Calculated properties

crystal  case  theory  remark  result
Cu2O(100) with a bridging OH density of 5.6 nm⁻², as a model of the native oxide on Cu  reaction O-H* + HfI4 → O-HfI3* + HI, slab cell with a surface area of 1.43 nm²  r²SCAN+rVV10  not checked against measurements  adsorbed-product state energy with respect to the isolated reactants -1.19 eV; overall reaction energy, separated reactants to separated products -0.94 eV; energy of the separated products relative to the separated reactants, with surface annealing -1.15 eV; desorption energy of the gaseous by-product 0.25 eV
CH2CHC(ads) → CH2(ads) + CHC(ads) on mixed-terminated (Co/Si) CoSi(100)  -  rev-vdW-DF2  not checked against measurements  reaction energy E_rxn, non-interacting separate adsorbates 0.90 eV
reaction Ni(tmeda)Cl* + AlH(CH3)2Cl* → Ni(tmeda)(CH3)Cl* + AlH(CH3)Cl* on Al/Ni-terminated NiAl(110)  tmeda: tetramethylethylenediamine  optB88-vdW//rev-vdW-DF2  this method puts whole depositions too far uphill; a bond is so stretched that an adsorbate may be little more than its pieces  reaction energy E_rxn, non-interacting separate adsorbates 0.32 eV
the reaction Mo(NH)(OH)Cl2* → Mo(NH)Cl2* + OH* on Mo/N-terminated β-Mo2N(001)  -  rev-vdW-DF2  this method puts whole depositions too far uphill; the program warned about an electronic state  reaction energy E_rxn, non-interacting separate adsorbates 0.80 eV
the reaction CH3NCH2* → CH3NCH* + H* on Si-terminated ZrSi2(021) (axes c < a < b)  -  RPBE//rev-vdW-DF2  not checked against measurements  reaction energy E_rxn, non-interacting separate adsorbates -0.37 eV
the reaction Mo(cyclo[CCHCHCHCH])* → Mo* + cyclo[CCHCHCHCH]* on Mo(110)  -  optB88-vdW//rev-vdW-DF2  this method puts whole depositions too far uphill  reaction energy E_rxn, non-interacting separate adsorbates -0.08 eV
methylated amorphous SiO2 as a model for SiOCH, with 2.8 Si–CH3 nm⁻² and 1.4 OH nm⁻²  reaction [C4H10O3Si]H* + Ru(EtCp)2 → [C4H10O3Si]Ru(EtCp)* + EtCpH (Ru(EtCp)2 = bis(ethylcyclopentadienyl)ruthenium) at a full inhibitor layer of butyltrihydroxysilane (bound by Si(nBu)(OH)3 → SiC4H11O3* + H*; 2.8 per nm²), less one molecule per cell,, slab cell with a surface area of 1.45 nm²  HSE06-D3(BJ)//r²SCAN+rVV10  not checked against measurements; one patch of a glass that a learned potential made; the slab may have a lower form  adsorbed-product state energy with respect to the isolated reactants 0.64 eV
splitting of chemisorbed CNH2 into adsorbed CNH and a hydrogen adatom on Si-terminated C54-type TiSi2(111)  -  r²SCAN+rVV10//rev-vdW-DF2  not checked against measurements; the surface itself rearranges  reaction energy E_rxn, non-interacting separate adsorbates 0.10 eV
surface reaction CNH_ads → NH_ads + C_ads over Cu(111)  -  r²SCAN+rVV10//rev-vdW-DF2  not checked against measurements  reaction energy E_rxn, non-interacting separate adsorbates 1.65 eV
the reaction CH3C(CH2)NH2* → CH2C(CH2)NH2* + H* on Ni-terminated δ-Ni2Si(100) (axes b < a < c)  -  optB88-vdW//rev-vdW-DF2  not checked against measurements  reaction energy E_rxn, non-interacting separate adsorbates 0.33 eV
amorphous Al2O3 with 7.2 OH per nm²  reaction O-[C2H6ClSi]* + MoCl5 → O-MoCl4* + [C2H6ClSi]Cl at a full inhibitor layer of dichlorodimethylsilane (bound by SiMe2Cl2 + H* → SiC2H6Cl* + HCl; 3.6 per nm²), less one molecule per cell,, 1.11 nm² cell  HSE06-D3(BJ)//r²SCAN+rVV10  not checked against measurements; one patch of a glass that a learned potential made; the separated products may be too high; the slab has a lower form  overall reaction energy, separated reactants to separated products -0.75 eV
otherwise clean Si(001)-2×1, with one Sb atom just under the site  reaction Cl* + H* → HCl(g) (recombinative desorption) at neighbouring atoms of two dimers in one row (Si-Cl and Si-H), 2.36 nm² cell  r²SCAN+rVV10  not checked against measurements  ΔE_rxn (separated products) 2.92 eV; surface reaction energy excluding product desorption 2.51 eV; desorption energy of the gaseous product 0.41 eV
the reaction AlH(CH3)2Cl* + Rh(CO)2* → Rh(CH3)(CO)2* + AlH(CH3)Cl* on Al/Rh-terminated RhAl(110)  -  optB88-vdW//rev-vdW-DF2  this method puts whole depositions too far uphill; a bond is so stretched that an adsorbate may be little more than its pieces  reaction energy E_rxn, non-interacting separate adsorbates 0.15 eV
bare amorphous InGaZnO4  reaction AlMe2* → AlMe* + Me* (further dissociation; following AlMe3 → AlMe2* + Me*; the grafted Al is bonded to two O of the surface), 1.16 nm² cell  ωB97M-V//r²SCAN+rVV10  not checked against measurements; one patch of a glass that a learned potential made  reaction energy (ΔE_rxn) -0.56 eV
Si0.5Ge0.5(100)-(2×1), with one F on each dimer atom  etch step (*Ge)2SiF2 + H(g) → (*Ge)SiHF2 + *Ge• (H• breaking the Si-Ge back bond, from the Si side; once the site has reacted with 1 F2), at a site where one Si atom starts bonded to F at 1.58, F at 1.59, Ge at 2.37, Ge at 2.37 Å, 1.22 nm² cell  rev-vdW-DF2//r²SCAN+rVV10  not checked against measurements; its electronic state is in doubt; one random arrangement of the alloy  reaction energy with the separated reactants as the zero of energy -1.67 eV; reaction energy from the separated reactants to the product, at the best site found -1.75 eV
amorphous TiO2 with 4.1 OH per nm²  reaction [C4H9S]* + MoCl5 → Cl* + [C4H9S]MoCl4 at a full inhibitor layer of butanethiol (bound by BuSH + OH* → C4H9S* + H2O; 2.7 per nm²), 1.46 nm² cell  rev-vdW-DF2//r²SCAN+rVV10  not checked against measurements; one patch of a glass that a learned potential made; the separated products may be too high  overall reaction energy, separated reactants to separated products -0.57 eV